Simulation summary

Within r²SCAN+rVV10, KAgCa$_2$Cl$_6$ (space group No. 59) is found to have a magnetic moment of 0.00 μB/atom.
Within DFT (r2SCAN), ordered IrIn$_{0.2}$Ga$_{0.8}$ (space group No. 123) is found to have a volume of 14.4 Å³/atom.
Al$_4$Hf$_3$S$_{12}$ (space group No. 12) was studied in r²SCAN+rVV10, where its volume equals 22.5 Å³/atom.
Within DFT (r2SCAN), a (10-12)-oriented surface of BaPtCu (space group No. 194) is found to have a surface energy of 0.70 J/m2.
strained GaIn$_3$Sb$_4$ with ε = −0.3% was studied in golden rule with model ε(q) on k·p from HSE with spin-orbit coupling, exact exchange interpolated by composition, where its log10 of the direct hole Auger coefficient Cp equals -26.36 cm⁶/s.
Within DD-r²SCANH with spin-orbit coupling, K$_6$CuAsO$_2$ (space group No. 12) is found to have an excess of the least direct gap over the band gap by DD-r2SCANH of 0.06 eV.
Within hybrid DFT (HSE06), InOF (space group No. 57) is found to have a theoretical least direct gap of 2.82 eV.
Within DFT (r2SCAN), rhombohedral barium thorium gold germanide BaTh3Au2Ge4 (space group R-3m) is found to have a theoretical band gap of 0.00 eV.
Within hybrid DFT (HSE06), RbScTe2 (space group R-3m) is found to have a theoretical band gap of 1.59 eV.
Within HSE06+D3, alpha-GeS is found to have a magnetic moment of 0.00 μB/atom.
Within HSE (33% exact exchange) with PBEsol spin-orbit shift, sodium-doped ZnSe with a dopant concentration of 10^18.8 cm⁻³, annealed at 500 °C after growth at 1000 °C, an anion share of 1 and a hydrogen partial pressure of 10^−1 bar is found to have an acceptor level of 0.0820 eV.
Within DFT-PBE, Zr$_4$Al$_3$C$_6$ (space group No. 160) is found to have a volume of 12.4 Å³/atom.